First-principles data

[r2SCAN meta-GGA] InZn2Rh in I4/mmm, #139: mean Bader charge on rhodium atoms = -0.78 e, mean Bader charge on zinc atoms = 0.14 e, mean Bader charge on indium atoms = 0.50 e
[r2SCAN meta-GGA] Cu2SmGe2 in I4/mmm, #139: mean Bader charge on samarium atoms = 1.56 e, mean Bader charge on copper atoms = -0.16 e, mean Bader charge on germanium atoms = -0.62 e
[r2SCAN meta-GGA] Ba3InB3O9 in R-3, #148: mean Bader charge on barium atoms = 1.62 e, mean Bader charge on indium atoms = 2.02 e, mean Bader charge on boron atoms = 2.39 e, mean Bader charge on oxygen atoms = -1.56 e
[r2SCAN meta-GGA] LaInAs2O8 in I-4, #82: mean Bader charge on lanthanum atoms = 2.27 e, mean Bader charge on indium atoms = 2.10 e, mean Bader charge on arsenic atoms = 2.84 e, mean Bader charge on oxygen atoms = -1.26 e
[r²SCAN+rVV10] Fe2Rb3S4 in Pnma, #62: mean Bader charge on rubidium atoms = 0.81 e, mean Bader charge on iron atoms = 1.09 e, mean Bader charge on sulfur atoms = -1.15 e
[r2SCAN meta-GGA] AlGa2N3 in Imm2, #44: mean Bader charge on gallium atoms = 1.63 e, mean Bader charge on aluminum atoms = 2.48 e, mean Bader charge on nitrogen atoms = -1.92 e
[r²SCAN+rVV10] C10H12AgN5O3 in C2/c: mean Bader charge on silver atoms = 0.59 e, mean Bader charge on carbon atoms = 0.31 e, mean Bader charge on oxygen atoms = -0.59 e, mean Bader charge on nitrogen atoms = -0.88 e, mean Bader charge on hydrogen atoms = 0.21 e
[r2SCAN meta-GGA] Fr3GeF7 in P4/mbm: mean Bader charge on francium atoms = 0.94 e, mean Bader charge on germanium atoms = 2.79 e, mean Bader charge on fluorine atoms = -0.80 e